Crystal	Case	Method	Remark	Energy of removal at the most favourable site found, using surface ligands where any are needed [eV]
H-covered 4H-SiC(11-20) (bare starting surface, 14.9 H nm⁻²)	removal of one surface atom as SiH(g), 1.07 nm² surface cell	HSE06//r2SCAN+rVV10	not checked against measurements; an upper bound	9.32
initially bare ZrN(100), after replacing 1.2 N per nm² by O	removal of one surface atom as Zr(g), 0.84 nm² cell	RPBE//r2SCAN+rVV10	not checked against measurements; an upper bound	7.35
initially bare Ru(10-10), after adsorbing 2.2 Br per nm²	removal of one surface atom as Ru(g), 0.92 nm² cell	rev-vdW-DF2//r2SCAN+rVV10	not checked against measurements; an upper bound; its electronic state is in doubt; r2SCAN+rVV10's magnetism here may be an artefact	8.35
GaN(10-10) with OH singly capping each uppermost Ga and H singly capping each uppermost N, at an adsorbed HCl loading of 6.1 per nm²	removal of one surface atom as NH3(g), 0.99 nm² surface cell	rev-vdW-DF2//r2SCAN+rVV10	not checked against measurements; a rebuilt layer, which a real surface needn't reach; an upper bound	1.33
H-terminated Ge(100)-(2×1), one H per dimer atom, after substituting Cl for 6.3 H per nm²	removal of one surface atom as GeCl(g), 1.28 nm² surface cell	RPBE//r2SCAN+rVV10	not checked against measurements; an upper bound	3.30
pristine InP(110) after adsorption of 8.2 HF/nm²	removal of one surface atom as PF3(g), 1.47 nm² surface cell	RPBE//r2SCAN+rVV10	not checked against measurements; a rebuilt layer, which a real surface needn't reach; an upper bound	1.42
TiO₂-terminated tetragonal SrTiO₃(001), initially bare, with 9.9 O per nm² each replaced by 2 F	removal of one surface atom as SrF2(g), 1.21 nm² surface cell	r2SCAN+rVV10	not checked against measurements; a rebuilt layer, which a real surface needn't reach; an upper bound; the slab may be too thin	4.63
rearranged configuration of a-Ta₂O₅ with surface OH after HCl adsorption at 6.3 molecules/nm²	removal of one surface atom as H2O(g), 1.27 nm² surface cell	HSE06//r2SCAN+rVV10	not checked against measurements; a rebuilt layer, which a real surface needn't reach; an upper bound; one patch of a glass that a learned potential made; the starting surface has a lower form	0.53